Calculated properties

With DFT (PBEsol), we obtain for SnPtRhSc (I-4m2) an electronic density of states near the Fermi level (within about 0.2 eV) of 0.370 states/eV per atom, a mean Fermi velocity ⟨vF⟩ of 3.036 10⁵ m/s, a shear modulus (VRH average) of 62.71 GPa, a Young's modulus E in the Hill approximation of 167.7 GPa, an elastic constant C11 of 219.5 GPa and an elastic constant C12 of 136.0 GPa.